Computed values

[PBEsol] tetragonal Hf3Mn2Ir(101) surface (space group P4/mmm, #123), 12.0 Å thick film: specific surface energy = 2.49 J/m^2
[HSE06] orthorhombic Sc3P (space group Pnma, #62), neutral point defect V_P, Sc-rich limit, 32-atom supercell (remark: doubtful: it includes the strain energy of another functional's geometry): E_f = 0.71 eV
[r2SCAN+SOC] Ca4PdIn (space group C2/c), (001) surface, 11.2 Å film: E_vac − EF = 2.90 eV
[mBEEF] monoclinic ZrO2, point defect Mo_Zr, substitution level 1/8: net spin magnetisation per cell = 2 Bohr magnetons, largest local magnetic moment (spin contribution) = 1.686 Bohr magnetons
[PBEsol] tetragonal VIr6Rh (space group P4/mmm, #123), point defect Ta_V, substitution level 1/4: substitutional energy = -0.37 eV
[HSE12s] trigonal CoPt2Ni3(10-10) surface (space group P-3m1, #164), 4.6 Å thick film (remark: doubtful: the run may have ended in a false, metastable or unconverged electronic or spin state): net magnetization = 0.97 μB/atom
[r2SCAN] eta-Ti4Ni2O, point defect Pt_Ni, substitution level 1/8: substitutional energy = -1.19 eV
[r2SCAN+SOC] Zr3Rh2AuAl3 (space group P-62m), (10-10) surface, 12.5 Å film (remark: doubtful: it includes the strain energy of another functional's geometry): specific surface energy = 2.13 J/m^2
[PBEsol] tetragonal Sr2Zn5Sn3 (space group P4mm, #99), neutral point defect Sn_Zn (next to 2 Sn and 2 Zn), 30 atoms/cell: electronic density of states near the Fermi level (within about 0.4 eV) = 0.267 states/eV per atom
[HSE06] MgSc2Pt2 (space group P4/mbm), (100) surface, 14.9 Å film: E_vac − EF = 3.51 eV
[r2SCAN] monoclinic InGa5P2As4 (space group Cm, #8), neutral point defect Ga_As (site 2 of 4), 36 atoms/cell (remark: doubtful): net spin magnetisation per cell = 0.250 Bohr magnetons, largest local magnetic moment (spin contribution) = 0.036 Bohr magnetons
[PBEsol+U] monoclinic SrAgCrTe3(010) surface (space group P21/m, #11), 8.4 Å thick film: net magnetization = 0.50 μB/atom